Simulation summary

PBEsol predicts that the (11-20) surface plane of magnesium cadmium zinc sulfide (MgCdZn2S4) (No. 156) (7.8 Å film) has a surface energy of 0.45 J/m2.
LDA predicts that a 2D form of alpha-PbO (2 layers) has an electron affinity (EA) of 2.60 eV.